Computed values

| Crystal | System | Method | Remark | Result |
|---|---|---|---|---|
| 4H-silicon carbide | B_Si–C_Si complex, 4H polytype, +1 charge state, Si site with 4 C neighbors at 1.88–1.89 Å | r²SCAN | - | Bader charge of one C atom 3.0 Å from the defect center -2.60 e; Bader charge of one C atom 3.4 Å from the defect center -1.90 e; mean Bader charge per atom for 2 Si atoms lying 3.8 Å from the defect center 2.71 e; mean Bader charge per atom for 2 Si atoms lying 4.1 Å from the defect center 2.71 e; Bader charge of one Si atom 4.4 Å from the defect center 2.72 e |
| amorphous HfSiO4 network | reaction Hf-O + H2S → Hf-SH + H-O of one molecule with one Hf-O bond, attack at the Hf of one HfO6 unit, 2.06 Å bond taken as typical, leaving O shared by 3 Hf at 111° and 115° to this bond | r2SCAN+rVV10 | barely checked against measurements; a learned potential made the glass; other bonds change too; probably about 0.2 eV too low, to judge by coupled cluster on molecules; the search is unsure in glasses with a metal; the attacked bond doesn't fully break | relative TS energy ΔETS (w.r.t. the gas-phase reactant and guest-free glass) 1.46 eV; transition-state energy above the molecule's lowest state beside the bond 0.68 eV |